Li2RuSb2 [No. 63], (010) facet, slab thickness = 14.0 Å
functional: PBEsol
avg. NN distance r_NN: 2.728 angstrom
slab thickness between the outermost nuclei: 11.81 angstrom
closest atom–atom distance: 2.484 angstrom

B2PSb [P-4m2]
functional: MACE-MPA-0 (machine-learned potential)
average volume per atom: 14.9 Å3/atom

Cs4HFI2 [No. 65]
functional: SCAN
remark: doubtful: it includes the strain energy of another functional's geometry
enthalpy of mixing ΔH_mix from the P4/mbm end members Cs2FI and Cs2HI: 1.952 meV atom⁻¹

zinc-blende Si0.5Ge0.5 [No. 216], (110) facet, hydrogen-terminated film, 4.0 Å thick
functional: WC
ionization potential: 5.01 eV

YSc2InN4 [No. 119], (100) facet, slab thickness = 9.3 Å
functional: PBEsol
ionization potential: 3.76 eV

zinc-blende GaSb [F-43m], (110) surface, 6.4 Å film
functional: LDA
avg. NN distance r_NN: 2.623 angstrom
slab thickness between the outermost nuclei: 4.809 angstrom
closest atom–atom distance: 2.615 angstrom

NbRu2Al [No. 225], (110) facet, slab thickness = 8.7 Å
functional: PBEsol
remark: doubtful: it includes the strain energy of another functional's geometry
specific surface energy: 2.82 J/m²

MnZn [No. 221], point defect Va_Zn^×, periodic cell with 32 atoms
functional: PBEsol
average DOS within approximately ±0.4 eV of the Fermi level: 0.622 states/eV per atom
spin polarization near the Fermi level: -45.77 %
net μ_spin per cell: 45.82 μ_B
largest atomic spin magnetic moment: 2.884 μ_B

HfNi2Si2 [No. 139], (100) facet, slab thickness = 3.8 Å
functional: revPBE
workfunction: 4.13 eV

PbSi5C6 [No. 8], point defect Ga_Si (site 3 of 5), 1-in-10 replacement
functional: PET-OMat-S (machine-learned potential)
energy of substitution: 1.56 eV

GaAlPSb [No. 156], (11-20) facet, slab thickness = 6.1 Å
functional: PBEsol
ionization potential: 5.06 eV

PtSeTe [No. 156], point defect Va_Se^×, 27-atom supercell, referenced to the pure elements
functional: PBE
remark: doubtful: it includes the strain energy of another functional's geometry
E_form: 1.44 eV